{"formula": "cubic perovskite BaOsO3", "case": "under 12 GPa pressure", "xc": "hybrid DFT (HSE06)", "cell volume per atom [Å3/atom]": 12}
{"formula": "CuIn", "sg": "P63/mmc", "case": "uniaxially strained by -1.5% along [1-100]", "xc": "MACE-MPA-0 (machine-learned potential)", "cell volume per atom [Å3/atom]": 19}